r2SCAN gives hexagonal V3AlC2 (P63/mmc) a calculated band gap of 0.0 eV.

r²SCANh predicts that anti-K2NiF4-type Sr4Sb2O has a calculated band gap of 1.8 eV.

HSE06 predicts that RbK2Bi3S6 (P-3m1) has a calculated band gap of 2.1 eV.

HSE06 predicts that orthorhombic KBiF4 (Pnma) has a calculated band gap of 6.3 eV.

r²SCAN+U gives cubic TiOS (P213) a calculated band gap of 1.8 eV.

HSE06 gives BeInAlSiAs4 (I-4) a calculated band gap of 1.7 eV.

HSE06 gives BaScInWO6 (F-43m) a calculated band gap of 1.3 eV.

HSE06 gives rhombohedral La3BiO2Se (R3m) a calculated band gap of 0.3 eV.

r2SCAN gives orthorhombic V7WO16 (Fmmm) a calculated band gap of 0.0 eV.

TASK gives ZnBe3Te4 (I-43m) a calculated band gap of 3.1 eV.

HSE06 gives CuGaSi2P4 (I-4) a calculated band gap of 1.6 eV.

HSE06 gives YbGa2N2 (P63/mmc) a calculated band gap of 0.8 eV.

HSE06+D3 predicts that Na4Sn2Sb2IBr (R3m) has a calculated band gap of 1.3 eV.

In experiments on Ag2CdGeS4 (orthorhombic), the band gap is 2.32 eV. HSEsol predicts that wurtz-stannite Ag2CdGeS4 has a calculated band gap of 1.7 eV.

Measurements on Bi2Te2Se (R-3m) find a band gap of 0.3 eV (n-type). HSE06+D3 predicts that rhombohedral Bi2Te2Se (R-3m) has a calculated band gap of 0.4 eV.

HSE06 predicts that monoclinic manganese molybdate (MnMoO4) (Cm) has a calculated band gap of 2.6 eV.